{"formula": "hexagonal In₅S₄Sc", "sg": "P6₃/mmc, no. 194", "xc": "r2SCAN+rVV10", "theoretical band gap [eV]": 0.00}
{"formula": "hexagonal Nb₃P₄", "sg": "P6₃/mmc, no. 194", "xc": "r2SCAN+rVV10", "density [g/cm³]": 5.78, "energy above competing phases [meV/atom]": 91, "cohesive energy [eV/atom]": 5.82, "states at Fermi level [per eV per atom]": 0.38}
{"formula": "orthorhombic Al₃As₈Ba₃Fe₃Li₆P", "sg": "Pmmn, no. 59", "xc": "r2SCAN", "density [g/cm³]": 4.55, "energy above competing phases [meV/atom]": 13, "cohesive energy [eV/atom]": 3.63, "states at Fermi level [per eV per atom]": 0.02}
{"formula": "hexagonal BiFe", "sg": "P6₃/mmc, no. 194", "xc": "r2SCAN+rVV10", "volume [Å³ per atom]": 21.1}
{"formula": "cubic Fe₂Ni₃O₁₂Y₃", "sg": "Ia3̄d, no. 230", "xc": "r2SCAN+U", "largest atomic moment [μB]": 3.94, "magnetisation [T]": 0.05, "lead of parallel spins over the best other order [meV per magnetic atom]": -183}
{"formula": "tetragonal CaFe₃La₂Ru₃Si₆", "sg": "I4̄m2, no. 119", "case": "u: 7.6, double counting: fixed, bands: r2scan, kelvin: 600", "xc": "r2SCAN+DMFT at 600 K with U = 7.6 eV and a fixed double counting", "magnetic ions' share of the states at the poorer edge of the gap by DMFT, taken as 0 if there is no gap or a wide band sets it [%]": 0.00}
{"formula": "cubic Cu₃Mn", "sg": "Pm3̄m, no. 221", "xc": "r2SCAN", "formation energy [eV per atom]": 0.01}
{"formula": "triclinic GeO₅SiZn", "sg": "P1̄, no. 2", "xc": "r2SCAN", "net magnetic moment [μB per atom]": 0.00}
{"formula": "rhombohedral CoMo₃P₄", "sg": "R3̄m, no. 166", "xc": "r2SCAN+rVV10", "net magnetic moment [μB per atom]": 0.00}
{"formula": "rhombohedral HfInS₅Sc", "sg": "R3̄m, no. 166", "xc": "r2SCAN+rVV10", "density [g/cm³]": 4.50, "energy above competing phases [meV/atom]": 64, "cohesive energy [eV/atom]": 5.16, "states at Fermi level [per eV per atom]": 0.09}
{"formula": "BN", "sg": "F-43m", "xc": "HSEsol", "formation energy [eV per atom]": -1.42, "measured": "formation enthalpy = -266.1 kJ/mol (cubic (c-BN), 298 K)"}
{"formula": "Te2SeO9", "sg": "P-3c1", "case": "(01-13) surface", "xc": "r2SCAN+rVV10", "remark": "may be polar", "surface energy [J/m²]": 1.27}
{"formula": "triclinic ZnGe₂(NH₃)₂(CH₃)₂SeS₃", "sg": "P1, no. 1", "xc": "G₀W₀@r2SCAN", "least direct gap by G0W0 from r2SCAN [eV]": 4.09, "excess of the least direct gap over the band gap by G0W0 from r2SCAN [eV]": 0.00}
{"formula": "monoclinic As₄MgNi₅", "sg": "P2₁/m, no. 11", "xc": "r2SCAN+rVV10", "formation energy [eV per atom]": -0.30}
{"formula": "monoclinic Ba₃MoOSe₄", "sg": "C2/m, no. 12", "xc": "r2SCAN", "formation energy [eV per atom]": -2.01}
{"formula": "orthorhombic B₁₆Cr₃Ta₄V₁₃", "sg": "Pmmm, no. 47", "xc": "r2SCAN", "formation energy [eV per atom]": -0.77}
{"formula": "orthorhombic CCrNi", "sg": "Pmn2₁, no. 31", "xc": "r2SCAN", "formation energy [eV per atom]": 0.15}
{"formula": "triclinic Mg₂NNbO₅Ti", "sg": "P1, no. 1", "xc": "HISS", "theoretical band gap by HISS [eV]": 4.90, "theoretical excess of the least direct gap over the band gap by HISS [eV]": 0.08}
{"formula": "fct FePt", "xc": "r2SCAN", "shear modulus [GPa]": 89, "Young's modulus [GPa]": 234}
{"formula": "rhombohedral Al₃CoMnNi₅", "sg": "R3m, no. 160", "xc": "r2SCAN", "density [g/cm³]": 7.02, "energy above competing phases [meV/atom]": 56, "cohesive energy [eV/atom]": 4.65, "states at Fermi level [per eV per atom]": 0.52}
{"formula": "orthorhombic Ga₂GeTe₄", "sg": "P2₁2₁2₁, no. 19", "xc": "r2SCAN+rVV10", "volume [Å³ per atom]": 30.1}
{"formula": "Ti2CN", "sg": "R-3m", "xc": "r2SCAN+DMFT at 600 K with a fixed double counting", "magnetic ions' share of the states at the poorer edge of the gap by DMFT, taken as 0 if there is no gap or a wide band sets it [%]": 0.00}
{"formula": "tetragonal PtSi₃", "sg": "P4/mbm, no. 127", "xc": "r2SCAN", "formation energy [eV per atom]": -0.15}
{"formula": "hexagonal BOs₃Pa", "sg": "P6₃/mmc, no. 194", "xc": "r2SCAN", "shear modulus [GPa]": 127, "Young's modulus [GPa]": 329}